Crystal & Case & Theory & Remark & Co 2p3/2 core-electron binding energy (CEBE) from E$_{F}$ on a scale anchored to one measured line [eV] \\
\hline
CoSi$_{2}$(111) (bare, Si-Co-Si termination) & surface Co atom (bonded to 7 Si, and to Ta of the adsorbate; 0.3 Å below the adsorbate-free surface's top heavy atom) beside intact adsorbed TaCl5, surface coverage 0.91 nm⁻² & PBEsol ΔSCF on r2SCAN+rVV10 geometries & its lab check passed, but had no case like this; its calibration, in a metal, may not carry over; at best metastable, as a reacted form is lower & 778.76 \\
pristine Co(0001) & surface Co atom (bonded to H and 9 Co; level with the adsorbate-free surface's top heavy atom; one of 2 alike) beside the adsorbed product of the step EtSH → SEt* + H* (EtSH dissociates at a bond to H), surface coverage 1.19 nm⁻² & PBEsol ΔSCF on r2SCAN+rVV10 geometries & its lab check passed, but had no case like this; its calibration, in a metal, may not carry over; the product may have lower forms; about the mean of a spin-split line & 778.23 \\